Q: What does r2SCAN+rVV10 give for trimethylaluminum on Si(100)(2×1) with each dimer atom capped by one Br (non-dissociative adsorption, θ = 0.85 nm⁻²) (remark: at best metastable, as a reacted form is lower in r2SCAN+rVV10)?
A: The shortest bond from adsorbate Al to surface Br is 3.06 Å and the largest change in Al-C bond length on adsorption is 0.012 Å.